formula  functional  shortest distance to an O atom at the transition state of the lowest-barrier hop [Å]  adatom z coordinate at the saddle point of the easiest hop, with the clean surface's topmost atom at z = 0 [Å]  q_Bader at the saddle point of the easiest hop [e]  magnitude of the adatom's Hirshfeld spin moment at the transition state of the lowest-barrier hop [Bohr magnetons]
Ag_1 on clean MgO(100)  r²SCAN+rVV10  2.77  2.36  -0.11  0.73